DFT results

Q: What does PBEsol give for HfZrSi2O8 (space group Pmm2)?
A: The ρ_calc is 5.692 g/cm³, the ⟨d_NN⟩ is 1.861 Å, the lattice parameter a is 2.993 Å, the unit-cell parameter b is 3.627 Å, the cell parameter along the c axis is 12.20 Å and the mean distance d_avg of the 4 nearest atoms from the Si site is 1.809 Å.

Task: estimate the PBEsol result for LaZn (space group Pm-3m).
Answer: ρ_calc 6.753 g/cm³, ⟨d_NN⟩ 3.195 Å, lattice parameter a 3.690 Å and mean distance d_avg of the 8 nearest atoms from the Zn site 3.195 Å
When it is measured, a = 3.75 Å (B2 (CsCl type)).

Q: What does PBE give for SnPbCsI5 (space group Fmmm, orthorhombic)?
A: The ρ_calc is 5.100 g/cm³, the ⟨d_NN⟩ is 3.221 Å, the lattice parameter a is 12.94 Å, the unit-cell parameter b is 12.95 Å, the cell parameter along the c axis is 16.98 Å and the d_avg (I site to first-shell neighbours) is 3.216 Å.

Q: What does r²SCAN give for chalcopyrite-type SnZnP2?
A: The ρ_calc is 4.526 g/cm³, the ⟨d_NN⟩ is 2.414 Å, the lattice parameter a is 5.647 Å, the cell parameter along the c axis is 11.32 Å and the mean distance d_avg of the 4 nearest atoms from the P site is 2.449 Å.
Experiment gives it a density of 4.52 g/cm³ (chalcopyrite, 298 K, X-ray) and a = 5.651 Å.